Computed values

Compound & Symmetry & Theory & Remark & Result \\
\hline
Al$_{4}$N$_{3}$P & Cm & PBEsol & - & volume per atom 12.6 Å3/atom \\
Co$_{2}$CuNb & Fm$\bar{3}$m & HSE03 & doubtful: a missing or small moment may come from starting with too little spin, or none & bulk modulus B$_{0}$ 226 GPa \\
AlIr$_{2}$NbSr & I$\bar{4}$m2 & LDA & - & volume per atom 19.3 Å3/atom \\
InGaAl2N4 & P-42m & PBEsol & - & computed E$_{g}$ 1.89 eV \\
Ge$_{2}$LuO$_{8}$Ta & I$\bar{4}$ & PET-MAD-S 1.6 (machine-learned potential) & - & shear modulus (VRH average) 92.30 GPa; isotropic Young's modulus in the Voigt–Reuss–Hill (VRH) scheme 242.0 GPa; C11 409.4 GPa; C12 168.6 GPa; C13 128.7 GPa; C33 290.0 GPa \\
S$_{4}$Se$_{6}$Sn$_{3}$Zr$_{2}$ & P3m1 & HSE06+D3(BJ) & - & volume per atom 23.2 Å3/atom \\
AlGa$_{3}$N$_{2}$Sb$_{2}$ & P3m1 & LDA & - & DOS within ~0.2 eV of E$_{F}$ 0.345 states/eV per atom \\
Al$_{5}$As$_{5}$GaP & P3m1 & HSE06 & - & computed E$_{g}$ 2.11 eV \\